Calculated properties

Q: What does r2SCAN-D4//ωB97X-D3(BJ) give for gaseous Ir(CO)⁻ (singlet, anion of: carbonyliridium)?
A: The relative electronic energy of the triplet (singlet = 0) is 0.50 eV.

Task: estimate the r2SCAN-D4//ωB97X-D3(BJ) result for gaseous Ru(PF3)4 (name: tetrakis(trifluorophosphine)ruthenium).
Answer: relative electronic energy of the triplet (singlet = 0) 0.31 eV

Task: estimate the ωB97M-V//ωB97X-D3(BJ) result for gaseous TaCl2(OMe) (name: dichloro(methoxo)tantalum) (remark: spin-contaminated).
Answer: relative electronic energy of the triplet (singlet = 0) 0.17 eV

Task: estimate the r2SCAN-D4//ωB97X-D3(BJ) result for gaseous Zr(OMe)2 (name: dimethoxozirconium) (remark: a ground state's spin is unsure).
Answer: relative electronic energy of the triplet (singlet = 0) -0.05 eV

Task: estimate the r2SCAN-D4//ωB97X-D3(BJ) result for gaseous Ru(acac)(CO)⁺ (singlet, cation of: (acetylacetonato)(carbonyl)ruthenium).
Answer: relative electronic energy of the triplet (singlet = 0) 0.21 eV

Q: What does ωB97M-V//ωB97X-D3(BJ) give for gaseous Sc(OH) (name: hydroxoscandium) (remark: spin-contaminated)?
A: The relative electronic energy of the triplet (singlet = 0) is 0.31 eV.

Q: What does ωB97M-V//ωB97X-D3(BJ) give for gaseous AlMe2(AsH3)⁻ (singlet, anion of: (arsine)dimethylaluminium)?
A: The relative electronic energy of the triplet (singlet = 0) is 0.42 eV.

Q: What does B2GP-PLYP-D3(BJ)//ωB97X-D3(BJ) give for gaseous IrOI (name: iodooxoiridium) (remark: a ground state's spin is unsure)?
A: The relative electronic energy of the triplet (singlet = 0) is 0.04 eV.

Task: estimate the B2GP-PLYP-D3(BJ)//ωB97X-D3(BJ) result for gaseous LaF2⁻ (singlet, anion of: lanthanum difluoride) (remark: the ion may have a lower form).
Answer: relative electronic energy of the triplet (singlet = 0) 0.53 eV

Q: What does B2GP-PLYP-D3(BJ)//ωB97X-D3(BJ) give for gaseous Ir(O)H2⁻ (singlet, anion of: dihydridooxoiridium)?
A: The relative electronic energy of the triplet (singlet = 0) is 0.35 eV.

Q: What does PBE0-D3(BJ)//ωB97X-D3(BJ) give for gaseous Nb(NMe2)4⁻ (singlet, anion of: tetrakis(dimethylamido)niobium) (remark: a ground state's spin is unsure; the ion is at best metastable)?
A: The relative electronic energy of the triplet (singlet = 0) is 0.05 eV.

Task: estimate the B2GP-PLYP-D3(BJ)//ωB97X-D3(BJ) result for gaseous Ni(acac)2 (name: bis(acetylacetonato)nickel) (remark: a ground state's spin is unsure).
Answer: relative electronic energy of the triplet (singlet = 0) -0.16 eV

Task: estimate the PBE0-D3(BJ)//ωB97X-D3(BJ) result for gaseous ZrCp2Me⁻ (singlet, anion of: bis(cyclopentadienyl)(methyl)zirconium) (remark: a ground state's spin is unsure).
Answer: relative electronic energy of the triplet (singlet = 0) -0.09 eV

Q: What does B2GP-PLYP-D3(BJ)//ωB97X-D3(BJ) give for gaseous Rh(CO)2⁺ (singlet, cation of: dicarbonylrhodium) (remark: a ground state's spin is unsure)?
A: The relative electronic energy of the triplet (singlet = 0) is 0.08 eV.

Task: estimate the B2GP-PLYP-D3(BJ)//ωB97X-D3(BJ) result for gaseous Rh(CO)(PH3)⁺ (singlet, cation of: carbonyl(phosphine)rhodium) (remark: a ground state's spin is unsure).
Answer: relative electronic energy of the triplet (singlet = 0) 0.36 eV

Q: What does ωB97M-V//ωB97X-D3(BJ) give for gaseous Y(MeCp)2⁻ (singlet, anion of: bis(methylcyclopentadienyl)yttrium) (remark: spin-contaminated)?
A: The relative electronic energy of the triplet (singlet = 0) is 0.23 eV.

Task: estimate the PBE0-D3(BJ)//ωB97X-D3(BJ) result for gaseous RuMeCl3 (name: trichloro(methyl)ruthenium) (remark: a ground state's spin is unsure).
Answer: relative electronic energy of the triplet (singlet = 0) 0.00 eV and electronic energy of the quintet relative to the singlet 0.32 eV

Q: What does PBE0-D3(BJ)//ωB97X-D3(BJ) give for gaseous OsO (name: osmium monoxide) (remark: a ground state's spin is unsure; lacks the spin-orbit correction)?
A: The relative electronic energy of the triplet (singlet = 0) is 0.03 eV and the electronic energy of the quintet relative to the singlet is -0.13 eV.

Q: What does r2SCAN-D4//ωB97X-D3(BJ) give for gaseous Ir(iPr-amd) (name: (N,N'-diisopropylacetamidinato)iridium)?
A: The relative electronic energy of the triplet (singlet = 0) is 0.23 eV.

Task: estimate the ωB97M-V//ωB97X-D3(BJ) result for gaseous ZrEtCl2⁻ (singlet, rearranged, anion of: dichloro(ethyl)zirconium) (remark: a ground state's spin is unsure).
Answer: relative electronic energy of the triplet (singlet = 0) 0.13 eV

Task: estimate the ωB97M-V//ωB97X-D3(BJ) result for gaseous YH2⁻ (singlet, anion of: yttrium dihydride).
Answer: relative electronic energy of the triplet (singlet = 0) 0.56 eV

Task: estimate the r2SCAN-D4//ωB97X-D3(BJ) result for gaseous Ta(NtBu)Br (name: bromo(tert-butylimido)tantalum) (remark: a ground state's spin is unsure).
Answer: relative electronic energy of the triplet (singlet = 0) 0.01 eV

Task: estimate the ωB97M-V//ωB97X-D3(BJ) result for gaseous RuClBr3 (name: tribromochlororuthenium).
Answer: relative electronic energy of the triplet (singlet = 0) 0.29 eV and electronic energy of the quintet relative to the singlet 0.33 eV

Q: What does ωB97M-V//ωB97X-D3(BJ) give for gaseous HfH2Cl⁻ (singlet, anion of: chlorodihydridohafnium) (remark: spin-contaminated)?
A: The relative electronic energy of the triplet (singlet = 0) is 0.24 eV.

Task: estimate the PBE0-D3(BJ)//ωB97X-D3(BJ) result for gaseous Y(MeCp) (name: (methylcyclopentadienyl)yttrium) (remark: a ground state's spin is unsure).
Answer: relative electronic energy of the triplet (singlet = 0) 0.12 eV

Task: estimate the ωB97M-V//ωB97X-D3(BJ) result for gaseous Ru(CO)2(N2) (name: dicarbonyl(dinitrogen)ruthenium).
Answer: relative electronic energy of the triplet (singlet = 0) 0.36 eV

Q: What does ωB97M-V//ωB97X-D3(BJ) give for gaseous GaMe2(AsH3)⁻ (singlet, anion of: (arsine)dimethylgallium)?
A: The relative electronic energy of the triplet (singlet = 0) is 0.70 eV.

Q: What does ωB97M-V//ωB97X-D3(BJ) give for gaseous Mo(NtBu)2Me⁻ (singlet, anion of: bis(tert-butylimido)(methyl)molybdenum) (remark: a ground state's spin is unsure)?
A: The relative electronic energy of the triplet (singlet = 0) is 0.09 eV.

Q: What does PBE0-D3(BJ)//ωB97X-D3(BJ) give for gaseous IrCl2(OH) (name: dichloro(hydroxo)iridium) (remark: a ground state's spin is unsure)?
A: The relative electronic energy of the triplet (singlet = 0) is 0.10 eV.

Task: estimate the B2GP-PLYP-D3(BJ)//ωB97X-D3(BJ) result for gaseous P(NMe2) (name: (dimethylamido)phosphorus).
Answer: relative electronic energy of the triplet (singlet = 0) 0.07 eV

Q: What does PBE0-D3(BJ)//ωB97X-D3(BJ) give for gaseous RhS2⁻ (singlet, anion of: rhodium disulfide) (remark: a ground state's spin is unsure; lacks the spin-orbit correction)?
A: The relative electronic energy of the triplet (singlet = 0) is 0.03 eV and the electronic energy of the quintet relative to the singlet is 0.43 eV.

Task: estimate the r2SCAN-D4//ωB97X-D3(BJ) result for gaseous Rh(OMe)3 (name: trimethoxorhodium).
Answer: relative electronic energy of the triplet (singlet = 0) 0.31 eV